Task: estimate the PBEsol + dilute-defect thermodynamics with r2SCAN vibrations result for a Si vacancy (V_Si) in trinickel silicide (No. 221) (remark: the same calculation in r2SCAN missed its lab check on diffusion in compounds; uses lower magnetic states in which it wasn't relaxed).
Answer: log10 c_eq (per lattice site) at 400 °C, stoichiometric composition -17.0, log10 of the equilibrium defect concentration per lattice site at 400 °C with 0.2 at.% excess Ni -12.7 and log10 of the equilibrium defect concentration per lattice site at 400 °C with 0.2 at.% excess Si -21.3